Computed values

According to r2SCAN, the a-TaYO$_{4}$/4H-SiC heterojunction (remark: a learned potential made the glass) has an insulator mass density ρ of 6.55 g/cc and an insulator ε$_{∞}$ of 3.91.
According to r2SCAN+rVV10, TaO$_{2}$(100) [P4$_{2}$/mnm]/ZrO$_{2}$(210) [Pca2$_{1}$] has a minimum interfacial distance of 2.00 Å and an interfacial dipole shift of 1.65 eV.